In2Sn2Te3 (R-3m) by vdW-DF-cx -> magnetic moment per atom 0.00 μB/atom
LiZnGa(11-24) surface (P6_3/mmc) by r2SCAN meta-GGA -> surface formation energy 0.76 J/m^2
MnIrP8 (P-1) by DFT (PBEsol) -> magnetic moment per atom 0.00 μB/atom
Co2NiGaGe2 (Cmmm) by DFT (PBEsol) -> heat of formation -0.35 eV/atom
RbB4N4 (P-6m2) by r2SCAN+rVV10 -> heat of formation -1.21 eV/atom
Hf4Ru7As6 (Im-3m) by r2SCAN, with independent particles -> k (film, λ = 365 nm) 3.15, n_film(365 nm) 3.67
In6Ga (Pbcm) by r2SCAN meta-GGA -> density 7.07 g/cm³, N(EF) 0.39 per eV per atom
SnP (Cmcm) by r2SCAN meta-GGA -> density 5.39 g/cm³, cohesive energy of the solid 3.21 eV/atom, N(EF) 0.331 per eV per atom [lab value: SnP (hexagonal): density 4.98 g/cm³ (298 K)]